Task: estimate the r²SCAN+rVV10 result for a C atom (bonded to H, 2 C and Ru; C-C 1.41 to 1.43 Å, C-Ru 2.27 Å; one of 5 alike) of intact adsorbed RuCp2 on bare Rh(111) (coverage 1.01 per nm²) (remark: partly dissociated, with a bond stretched by over 18%; at best metastable, as a reacted form is lower).
Answer: bond length C-H 1.08 Å and height above the adsorbate-free surface's top heavy atom 3.3 Å

Task: estimate the r²SCAN+rVV10 result for a C atom (bonded to 3 H and Pt; one of 3 alike) of intact adsorbed Pt(MeCp)Me3 on bare Co(0001) slab (surface coverage 1.19 nm⁻²) (remark: at best metastable, as a reacted form is lower).
Answer: bond length C-H 1.09 Å, bond length C-Pt 2.05 Å and height above the adsorbate-free surface's top heavy atom 5.8 Å

Q: What does r²SCAN+rVV10 give for a C atom (in CH3; bonded to 3 H, and to Ga of the surface) of reacted GaMe3 (split into C2H6Ga (on As) and CH3 (on Ga)) on pristine In0.5Ga0.5As(110) (surface coverage 0.69 nm⁻²) (remark: the alloy is an ordered stand-in; other products may be lower)?
A: The bond length C-H is 1.09 Å, the bond length C-Ga (to the surface) is 1.97 Å and the height above the adsorbate-free surface's top heavy atom is 1.4 Å.

Task: estimate the r²SCAN+rVV10 result for a C atom (bonded to H, 2 C and Ru; one of 6 alike) of intact adsorbed Ru(EtCp)2 on pristine Cu2O(111) (surface coverage 0.81 nm⁻²) (remark: another termination may be more stable; the surface is metastable, as it has a lower form).
Answer: bond length C-H 1.08 Å, shortest bond length C-C 1.42 Å, longest bond length C-C 1.43 Å, bond length C-Ru 2.20 Å and height above the adsorbate-free surface's top heavy atom 2.6 Å

Q: What does r²SCAN+rVV10 give for a C atom (in a molecule with no bond to the surface; bonded to 2 H and 2 C; one of 2 alike) of intact adsorbed butanal on α-cristobalite SiO2(101) surface with 2.4 OSi(CH3)3 and 2.4 OH groups per nm² (surface coverage 0.61 nm⁻²) (remark: one of several forms of this termination; at best metastable, as a reacted form is lower)?
A: The bond length C-H is 1.09 Å, the shortest bond length C-C is 1.52 Å, the longest bond length C-C is 1.53 Å and the height above the adsorbate-free surface's top heavy atom is -0.4 Å.

Task: estimate the r²SCAN+rVV10 result for a C atom (in a molecule with no bond to the surface; bonded to 2 H, C and S) of intact adsorbed HexSH on silicon (100) surface (2×1) whose dimers each carry one hydrogen atom and one OH group, with all the groups on the same side of the row (surface coverage 0.85 nm⁻²) (remark: the surface is metastable, as it has a lower form).
Answer: bond length C-H 1.09 Å, bond length C-C 1.52 Å, bond length C-S 1.83 Å and height above the adsorbate-free surface's top heavy atom 2.8 Å

Q: What does r²SCAN+rVV10 give for a C atom (bonded to H, 2 C and Ru, and to W of the surface) of intact adsorbed (benzene)(1,3-cyclohexadiene)ruthenium on bare W(110) slab (surface coverage 0.88 nm⁻²) (remark: partly dissociated, with a bond stretched by over 18%)?
A: The bond length C-H is 1.09 Å, the shortest bond length C-C is 1.43 Å, the longest bond length C-C is 1.52 Å, the bond length C-Ru is 2.22 Å, the bond length C-W (to the surface) is 2.48 Å and the height above the adsorbate-free surface's top heavy atom is 2.5 Å.

Task: estimate the r²SCAN+rVV10 result for a C atom (bonded to H, O and 2 C; one of 4 alike) of intact adsorbed Ti(OiPr)4 on hydroxylated (-111) face of monoclinic-phase HfO2 bearing 2.3 terminal and 2.3 bridging OH groups per square nanometer (surface coverage 0.57 nm⁻²).
Answer: bond length C-H 1.10 Å, bond length C-O 1.41 Å, bond length C-C 1.52 Å and height above the adsorbate-free surface's top heavy atom 1.8 Å

Task: estimate the r²SCAN+rVV10 result for a C atom (bonded to 3 H and C; one of 4 alike) of intact adsorbed Hf(NEtMe)4 on bare Mo(110) (coverage 0.65 per nm²).
Answer: bond length C-H 1.09 Å, bond length C-C 1.53 Å and height above the adsorbate-free surface's top heavy atom 4.3 Å

Q: What does r²SCAN+rVV10 give for a surface C atom (bonded to H and 3 C; 0.1 Å above the adsorbate-free surface's top heavy atom) beside reacted EtSH (split into C2H5S (on C) and H (on C)) on bare diamond(100), with symmetric dimers (2×1) (coverage 0.99 per nm²) (remark: other products may be lower)?
A: The bond length C-H is 1.09 Å, the shortest bond length C-C is 1.53 Å and the longest bond length C-C is 1.63 Å.

Task: estimate the r²SCAN+rVV10 result for a C atom (bonded to H and 2 C) of intact adsorbed HfCp2Me2 on bare Ru(0001) slab (surface coverage 0.99 nm⁻²) (remark: partly dissociated, with a bond stretched by over 18%).
Answer: bond length C-H 1.08 Å, shortest bond length C-C 1.40 Å, longest bond length C-C 1.41 Å and height above the adsorbate-free surface's top heavy atom 3.4 Å